Simulation summary

[PBEsol on HSE06 geometries] C (space group Fd-3m), substitutional beryllium complexed with substitutional beryllium (Be_{C}–Be_{C}), net charge 0, S = 1 spin state, roughly trigonal (C_3v) (remark: such values missed their lab check; not corrected for spin contamination): spin-spin contribution to the zero-field splitting D = 1284 MHz, magnitude of the transverse zero-field splitting from dipolar spin-spin coupling alone = 0.00 MHz
[r²SCAN on HSE06 geometries] 4H-SiC (space group P6_3mc), scandium substituting for silicon complexed with oxygen in an interstitial position (Sc_{Si}–O_{i}), 4H, charge +1, spin 1, on the quasi-cubic Si site, C1 symmetry (remark: such values missed their lab check; the ground state is unsure; not corrected for spin contamination): spin-spin contribution to the zero-field splitting D = 1495 MHz, magnitude of the transverse zero-field splitting from dipolar spin-spin coupling alone = 408 MHz
[r²SCAN on HSE06 geometries] zinc-blende GaP (space group F-43m), Te on P's site next to a vacancy of Ga, charge +1, spin 3/2, about C3v symmetry (remark: such values missed their lab check; the ground state is unsure; not corrected for spin contamination): spin-spin contribution to the zero-field splitting D = 384 MHz, magnitude of the transverse zero-field splitting from dipolar spin-spin coupling alone = 0.00 MHz
[PBEsol on HSE06 geometries] quartz-type GeO2, nitrogen substituting for oxygen complexed with yttrium substituting for germanium (N_{O}–Y_{Ge}), charge state 0, total spin 1, approximate point group C1 (remark: such values missed their lab check; not corrected for spin contamination; values under 150 MHz may be the supercell's): spin-spin contribution to the zero-field splitting D = 45029 MHz, magnitude of the transverse zero-field splitting from dipolar spin-spin coupling alone = 100 MHz